Computed values

Q: What does PBEsol give for a (110) surface slab of Sc$_3$AuAl$_2$ (roughly 10 angstroms thick)?
A: The density of states within about 0.2 eV of the Fermi level is 0.897 states/eV per atom.